Within HSE06, pyrite-type GeN2 (Pa-3, cubic) (biaxially strained by +1% in the (001) plane, cell otherwise fixed) is found to have a calculated band gap of 3.61 eV.
ZnMo2O4 (Fd-3m, cubic) (+0.75% axial strain in the [110] direction) was studied in r2SCAN, where its calculated band gap equals 0.00 eV.
In2ScYN4 (I-4m2, tetragonal) was studied in r2SCAN (remark: doubtful), where its hole effective mass (harmonic mean over directions) equals 0.818 m_0.
CaRu2BSi2 (P4/mmm) was studied in PBEsol, where its elastic stiffness c33 equals 288.5 GPa, its elastic stiffness c44 equals 70.13 GPa, its Poisson's ratio (Hill) equals 0.237, its longitudinal sound speed in the polycrystalline material equals 7.235 km/s, its speed of sound (shear waves, polycrystal) equals 4.246 km/s and its Debye temperature (elastic) equals 571.6 K.
stannite-type ZnCu2GeSe4 (ε_biax = -1% in the (100) plane) was studied in SCAN, where its strain energy per atom equals 1.302 meV/atom and its direction-averaged in-plane stress σ_ip (positive for tension) equals -0.843 GPa.
Within r2SCAN, Sn2CdMgCs4 (C2/m, monoclinic) is found to have a volume of 47.3 Å^3/atom.
Hg2Ga3AlIn2 (Immm) was studied in HSE06, where its volume equals 22.1 Å^3/atom.
Al5Ni2Co2Ir (R3m, rhombohedral) was studied in r2SCAN (remark: doubtful: it includes the strain energy of another functional's geometry), where its heat of formation equals -0.72 eV atom⁻¹.
Within r2SCAN, Pb2SrTe3 (P-3m1, trigonal) (constrained to the SrSn2Te3 lattice) is found to have an elastic stiffness c13 of 38.29 GPa, an elastic stiffness c33 of 68.58 GPa, an elastic stiffness c44 of 42.48 GPa, a Poisson's ratio (Hill) of 0.271, a longitudinal sound speed in the polycrystalline material of 3.394 km/s and a speed of sound (shear waves, polycrystal) of 1.902 km/s.
Within r2SCAN, TaW5 (P4/mmm, tetragonal) is found to have a DOS near E_F (about ±0.2 eV) of 0.361 states/eV per atom.
IrCu11 (P-62m) was studied in r2SCAN, where its heat of formation equals 0.04 eV atom⁻¹.
Within r2SCAN+rVV10, Cu4AgNb (F-43m, cubic) is found to have a heat of formation of 0.09 eV atom⁻¹.